Compound & Space group & System & Method & Average nearest-neighbor distance [Å] & Mean distance d$_{avg}$ of the 4 nearest atoms from the Sn site [Å] \\
\hline
orthorhombic Sn$_{4}$Fe$_{2}$RuIrSr$_{2}$ & C222, No. 21 & on the lattice of Sr2IrRuFe2Ge4 & PBEsol & 2.595 & 2.457 \\